DFT results

Compound, Symmetry, Case, Theory, Remark, Result
Nb6Cu3Ag, Amm2, -, PBEsol, doubtful: it relaxed to a cell whose proportions differ from the given one's by over 8%, ΔH_f 0.06 eV/atom
HfPdGe, F-43m, -, SevenNet-0+D3(BJ) (machine-learned potential), -, lowest zone-center optical phonon frequency (negative if imaginary) 146.2 cm⁻¹
In3GaSe3S, R3m, pressure: 2 GPa, HSE06+D3(BJ), -, lowest zone-center optical phonon frequency (negative if imaginary) 28.56 cm⁻¹
CdAlGaSe3Te, P1, -, WC, doubtful: it includes the strain energy of another functional's geometry, ΔH_f -0.58 eV/atom
Au2ZnGa2, P-3m1, -, MACE-MPA-0 (machine-learned potential), -, G_H 11.75 GPa; polycrystalline Young's modulus (Hill) 33.34 GPa; stiffness matrix element C11 99.65 GPa; stiffness matrix element C12 71.58 GPa; stiffness matrix element C13 56.70 GPa; stiffness matrix element C33 69.88 GPa
ecandrewsite (ZnTiO3), -, -, PET-MAD-S 1.6 (machine-learned potential), -, orientation-averaged phonon thermal conductivity at room temperature 5.581 W m⁻¹ K⁻¹; 300 K lattice thermal conductivity (LTC) transverse to the c axis 5.682 W m⁻¹ K⁻¹; c-axis lattice thermal conductivity at room temperature 5.379 W m⁻¹ K⁻¹; average lattice thermal conductivity of the isotopically pure crystal at room temperature 5.632 W m⁻¹ K⁻¹
SrAg2PbS4, I-42m, uniaxial strain ε = +0.75% along [100], r2SCAN, without LO-TO splitting, ω_max(Γ) 300 cm⁻¹
Ba4Cd, P-1, -, MACE-MPA-0 (machine-learned potential), -, highest zone-center phonon frequency of the computed cell 84.81 cm⁻¹
InAlSe2, C2/c, -, rev-vdW-DF2, -, volume 26.6 A^3/atom
CsRbGeBr3Cl, I4mm, -, r2SCAN, -, electron effective mass 0.20 m_e
Li2TeBr4I2, I4/m, -, HSE06, -, volume 37.1 A^3/atom
Sn5SSe3Te, R3m, -, PET-OMAD-S (machine-learned potential), -, bulk modulus K 53 GPa